formula, space group, case, method, remark, result
Ca2Pd3GaGe4, P-4m2, -, BEEF-vdW, -, electronic density of states near the Fermi level (within about 0.4 eV) 0.390 states/eV per atom
Cu10Sn3, #176, "substitutional Bi on the Sn site, 1 in every 6 substituted", HSE06 hybrid DFT, -, substitution energy 0.83 eV
TiSnSSe3, #8, -, MACE-MPA-0 (machine-learned potential), doubtful: it includes the strain energy of another functional's geometry, formation enthalpy -0.71 eV/atom
Sr6GeO8, #225, "substitutional In on the Sr site, with 8.33% indium", r2SCAN+D3(BJ)-ATM, -, calculated maximum bandgap in the neighbourhood of the Fermi energy 1.632 eV; calculated energy gap between occupied and unoccupied states 0.000 eV
CuMnTe2, #115, "neutral Cu self-interstitial, 32-atom supercell", DFT-LDA, -, electronic density of states near the Fermi level (within about 0.4 eV) 0.405 states/eV per atom; near-EF spin polarization 74.15 %; net μ_spin per cell 33.04 μB; maximum site-projected spin moment 4.409 μB
HfZr2Se2Te4, #1, -, r2SCAN+D3(BJ), -, unit cell dimension a 3.915 Å; lattice parameter b 6.615 Å; unit cell dimension c 10.35 Å
TiRuRhIn, F-43m, "(110) surface, 8.8 Å film", N12, -, vacuum work function 4.05 eV
Zn7S3Se4, #44, -, GGA-PBEsol, -, formation enthalpy -0.72 eV/atom
A15 Mo3Ge, Pm-3n, "Pd substituting for Ge, 1 in 8", HSE06 hybrid DFT, -, substitution energy 0.86 eV
Zr2Nb3MoN6, #38, -, r2SCAN+SOC, -, electronic density of states near the Fermi level (within about 0.4 eV) 0.331 states/eV per atom
MgZn3O4, #139, "(100) facet, 6.4 Å thick film", r2SCAN+D4, -, valence band maximum below the vacuum level 4.88 eV
Li2TiF6, P-31m, "neutral F vacancy, 27-atom cell", r2SCAN+D3(BJ)-ATM, -, calculated maximum bandgap in the neighbourhood of the Fermi energy 5.098 eV; calculated energy gap between occupied and unoccupied states 0.000 eV
LiScPdSn, #216, -, PET-OMAD-S (machine-learned potential), without LO-TO splitting, top zone-centre optical mode 362 cm-1
Sr2Zn2In5Ga, #38, -, GGA-PBEsol, -, V/N 24.3 Å^3/atom
Ba2RuInO6, #225, "substitutional Hg on the In site, 1 in every 4 substituted", r2SCAN+rVV10, not the ground state, substitution energy 4.92 eV
Hf6Sn2Ge, #189, "(10-10) facet, 19.6 Å thick film", PET-OMAD-S (machine-learned potential), -, surface energy γ 1.71 J m-2